Calculations on AlWN2 [P3m1] with PBE (remark: without LO-TO splitting) yield a highest zone-center phonon frequency of 750 cm⁻¹.
With PBE, we obtain for NbTa2TiC4 [R3m] (remark: without LO-TO splitting) a highest zone-center phonon frequency of 684 cm⁻¹.
With PBE, we obtain for Zn4BeSe5 [I-4m2] (remark: without LO-TO splitting) a highest zone-center phonon frequency of 489 cm⁻¹.
Calculations on molybdenum diphosphide [C2/m] with MACE-MPA-0 (machine-learned potential) (remark: without LO-TO splitting) yield a highest zone-center phonon frequency of 333 cm⁻¹.